Calculated properties

Task: estimate the r²SCAN+rVV10 result for L12 VIr3 (110)/perovskite gadolinium scandate (100) (remark: this method failed a lab check: work of separation).
Answer: interface separation energy 2.59 J m⁻²

Q: What does a dielectric-dependent hybrid with spin–orbit coupling give for the β-(AlxGa1−x)2O3 (x = 0.25)/β-AlxIn1−xGaO3 (x = 0.75) heterojunction, (010) orientation, at the in-plane lattice constant of β-Al0.5Ga1.5O3 (remark: this method failed a lab check: barrier for holes)?
A: The valence band offset Ev(β-Al0.5Ga1.5O3) − Ev(β-Al0.75In0.25GaO3) is 0.00410 eV.

Q: What does r²SCAN+rVV10 with HSE06 band edges give for cubic lead sulfide (100) grown on cubic barium stannate (100)?
A: The valence band offset Ev(PbS) − Ev(BaSnO3) is 2.48 eV and the conduction band offset Ec(PbS) − Ec(BaSnO3) is 0.338 eV.

Q: What does r2SCAN meta-GGA give for ZrZn2Sn (space group No. 123)?
A: The modulus of rigidity is 63 GPa and the Young's modulus is 157 GPa.